Calculated properties

We ran DFT (LDA) on a (010) slab of Zr3TiN2 [#38] (film thickness 11.5 Å) and found that its density of states within about 0.2 eV of the Fermi level is 0.841 states/eV per atom. When a (11-20) slab of TaMoC2 [#187] (film thickness 5.9 Å) is calculated with DFT (PBEsol), the density of states within about 0.2 eV of the Fermi level is 0.682 states/eV per atom. When a 2D sheet of HfTe2 [#164] (thickness of 5 layers) is calculated with DFT (PBEsol), the density of states within about 0.2 eV of the Fermi level is 0.287 states/eV per atom. When a (0001) slab of hcp Y (film thickness 16.7 Å) is calculated with DFT (PBEsol), the density of states within about 0.2 eV of the Fermi level is 2.229 states/eV per atom. When WMo [#65] is calculated with vdW-DF-cx, the density of states within about 0.2 eV of the Fermi level is 0.539 states/eV per atom. When the (110) surface of NiCuSe2S2 [P2/m] (5.8 Å film) is calculated with DFT (PBEsol), the density of states within about 0.2 eV of the Fermi level is 0.599 states/eV per atom. When NbV [#65] is calculated with DFT (PBE), the density of states within about 0.2 eV of the Fermi level is 1.597 states/eV per atom and the mean Fermi velocity is 3.997 10⁵ m/s. We ran DFT (PBEsol) on a (110) slab of LuTiN2 [#123] (film thickness 6.7 Å) (remark: doubtful) and found that its density of states within about 0.2 eV of the Fermi level is 0.201 states/eV per atom. We ran DFT (PBEsol) on a (100) slab of C54 TiGe2 [#70] (film thickness 3.7 Å) and found that its density of states within about 0.2 eV of the Fermi level is 0.723 states/eV per atom. When a (11-20) slab of RhPt [#166] (film thickness 5.5 Å) is calculated with DFT (PBE), the density of states within about 0.2 eV of the Fermi level is 2.127 states/eV per atom. When the (111) surface of Cr [Im-3m] (6.5 Å film) is calculated with WC, the density of states within about 0.2 eV of the Fermi level is 1.322 states/eV per atom. We ran DFT (PBE) on NbW2 [Cmmm] and found that its density of states within about 0.2 eV of the Fermi level is 0.454 states/eV per atom. When a (11-20) slab of FeCoNi [#156] (film thickness 6.1 Å) is calculated with DFT (PBE), the density of states within about 0.2 eV of the Fermi level is 1.188 states/eV per atom, the spin polarisation near the Fermi level is -71.51 % and the largest spin moment on one atom is 2.905 μB. When a (100) slab of NiCuAl2 [#44] (film thickness 6.9 Å) is calculated with DFT (PBEsol) (remark: doubtful), the density of states within about 0.2 eV of the Fermi level is 0.378 states/eV per atom. We ran DFT (PBEsol) on a (111) film of Cu (about 8 Å thick, with Pd for the outermost Cu) and found that its density of states within about 0.2 eV of the Fermi level is 0.407 states/eV per atom. We ran DFT (PBEsol) on the (110) surface of PtCoGeSi [P4mm] (7.0 Å film) and found that its density of states within about 0.2 eV of the Fermi level is 0.662 states/eV per atom.